Simulation summary

OH-terminated amorphous Al<sub>2</sub>O<sub>3</sub> (7.2 OH nm⁻²), reaction [C6H5O]* + MoCl5 → Cl* + [C6H5O]MoCl4 at a full inhibitor layer of phenol (bound by phenol + OH* → C6H5O* + H2O; 3.6 per nm²), less one molecule per cell,, in-plane cell area 1.11 nm² by HSE06-D3(BJ)//r2SCAN+rVV10 (remark: not checked against measurements; one patch of a glass that a learned potential made; the separated products may be too high; the slab has a lower form) => reaction energy from the separated reactants to the separated products 0.24 eV
OH-terminated amorphous SiO<sub>2</sub> (4.1 OH nm⁻²), reaction MoF6 → MoF5* + F* at a full inhibitor layer of acetylacetone (enol) (bound by Hacac → C5H7O2* + H*; 0.7 per nm²), in-plane cell area 1.45 nm² by r2SCAN+rVV10 (remark: not checked against measurements; a product has no bond to the surface, and might desorb; one patch of a glass that a learned potential made; the slab has a lower form) => ΔE, separated reactants → adsorbed products -1.21 eV
reaction Rh(EtCp)(CO)2* + O* → Rh(cyclo[C(CHCH3)CHCHCHCH])(CO)2* + OH* on Rh(111) by r2SCAN+rVV10//rev-vdW-DF2 (remark: this method puts whole depositions too far uphill; a ligand is bound by another atom than usual; the slab's lower magnetic state isn't used) => energy change of the surface reaction, each species adsorbed on its own -0.79 eV
the reaction CH3C(N)NH2* → CH3C(N)NH* + H* on Co(0001) by optB88-vdW//rev-vdW-DF2 (remark: not checked against measurements) => energy change of the surface reaction, each species adsorbed on its own -0.04 eV